DFT results

Na3BN2 [Immm] | HSE06 hybrid DFT | calculated least direct gap 2.59 eV
LiCu2BF8 [P2_1/c] | HSE06 hybrid DFT | calculated least direct gap 3.62 eV